crystal; system; method; remark; result
(3 OH + 1 H2O) per 4 top Ga atoms on GaN(0001); reaction O-H* + HfCl4 → O-HfCl3* + HCl, 1.05 nm² cell; HSE06-D3(BJ)//r2SCAN+rVV10; "r2SCAN+rVV10 missed its lab check on barriers; a lower path may exist; includes a surface proton's move; other bonds change too; the polar slab has an unscreened field; the slab has a lower form"; activation barrier from the adsorbed state 0.30 eV
pristine TiN(100); "reaction ZrCp(NMe2)3 → Zr(C5H5)(NMe2)2* + NMe2* (ZrCp(NMe2)3 = (cyclopentadienyl)tris(dimethylamido)zirconium) at a full inhibitor layer of aniline (bound by aniline → C6H6N* + ½ H2; 4.5 per nm²), 1.78 nm² cell"; r2SCAN+rVV10; "not checked against measurements; from a constrained structure, not a true saddle; its electronic state is in doubt; the inhibitors move aside, over an unknown barrier"; activation barrier from the adsorbed state 4.77 eV
α-cristobalite SiO2(101) slab terminated with chlorine at 4.9 atoms/nm²; reaction Cl* + RuO4 → RuO4Cl* (bound by one of its O in the place of that Cl), 1.63 nm² cell; HSE06-D3(BJ)//r2SCAN+rVV10; r2SCAN+rVV10 missed its lab check on barriers; "activation barrier from the adsorbed state 1.48 eV; apparent barrier (transition state vs. separated reactants) 1.05 eV"
Si(100)-(2×1), with one H on each dimer atom; "reaction C4H10O3P* + H2 → BuPO3H2 + H* at a full inhibitor layer of butylphosphonic acid (bound by BuPO3H2 + H* → PC4H10O3* + H2; 5.1 per nm²), 1.18 nm² cell"; r2SCAN+rVV10; "this method missed its lab check on layers' densities and losses; from a constrained structure, not a true saddle"; "activation barrier from the adsorbed state 2.69 eV; apparent barrier (transition state vs. separated reactants) 2.65 eV"
β-Si3N4(0001) with 6.0 OH and 6.0 NH per nm², carrying the product of Mo(cht)(CO)3 → Mo(cht)(CO)2* + CO; reaction Mo(cht)(CO)2* + H2 → Mo(cht)(CO)2(H2) (which leaves the surface), 1.50 nm² cell; rev-vdW-DF2//r2SCAN+rVV10; "not checked against measurements; the precursor's own reaction is doubtful; the slab has a lower form"; "activation barrier from the adsorbed state 0.65 eV; apparent barrier (transition state vs. separated reactants) 0.58 eV; energy of the adsorbed products relative to the separated reactants 0.09 eV; overall reaction energy, separated reactants to separated products 0.64 eV; byproduct desorption energy, E_des 0.55 eV"
bare C54 TiSi2(001) surface; "reaction C3H9Si* → CH3* + C2H6Si* at a full inhibitor layer of (dimethylamino)trimethylsilane (bound by SiMe3(NMe2) → SiC3H9* + C2H6N*; 1.3 per nm²), 1.57 nm² cell"; rev-vdW-DF2//r2SCAN+rVV10; "r2SCAN+rVV10 missed its lab check on layers' densities and losses; the slab has a lower form"; activation energy 0.99 eV
bare Ru(0001) slab; "reaction C3H8ClSi* + H2O → SiMe3Cl + OH* at a full inhibitor layer of chlorotrimethylsilane (bound by SiMe3Cl → SiC3H8Cl* + ½ H2; 2.5 per nm²), 1.57 nm² cell"; r2SCAN+rVV10; "this method missed its lab check on layers' densities and losses; a barrierless path may exist; a higher saddle may lie on the way; includes a rearrangement of the surface; other bonds change too; some of the layer's molecules broke further as it was packed"; activation barrier from the adsorbed state 0.38 eV
aminated m-HfO2(001) with 3.8 bridging NH2/nm² and 3.8 bridging OH/nm²; reaction N-H* + MoCl5 → N-MoCl4* + HCl, 1.06 nm² cell; r2SCAN+rVV10; "this method missed its lab check on barriers; other bonds change too; the adsorbed molecule has a nearly broken bond; the slab has a lower form"; activation barrier from the adsorbed state 0.93 eV